First-principles data

r2SCAN meta-GGA predicts that an O atom (bonded to 2 Ga and 2 Zn; 2.72 Å from the defect) at an O vacancy holding one H (charge -1; as H on metal; the missing O was bonded to 2 In, 1 Ga and 1 Zn; nearest metals Zn at 1.7 Å, Ga at 1.7 Å, In at 2.0 Å, In at 2.3 Å and Zn at 3.2 Å) in amorphous InGaZnO4 (cooled at 3 K/ps) (remark: not checked against measurements; a learned potential made the glass; it may ionize in a larger cell; metals trap two of the electrons, and in HSE06 such forms are almost never as stable as charge +1; without the cell's charged background, about 0.2 eV higher per unit of positive charge; with the core hole its sign may differ) has an initial-state O 1s binding-energy shift (relative to its element's mean in the defect-free film) of 0.35 eV and an initial-state O 1s binding-energy shift (relative to the same atom without the defect) of -0.07 eV.